First-principles data

Q: What does r²SCAN+rVV10 on rev-vdW-DF2 geometries give for an ordered monolayer of the phosphonic acid C6H6F9O3P (R-PO(OH)2 → RPO3H* + ½ H2, R = 1H,1H,2H,2H-perfluorohexyl) on bare Co(0001) surface (3.81 molecules per nm², 2 per cell) (remark: not checked against measurements; uncertain by about 0.2 μB)?
A: The spin moment of the ferromagnetic slab after coating minus that before is 0.4 μB per molecule.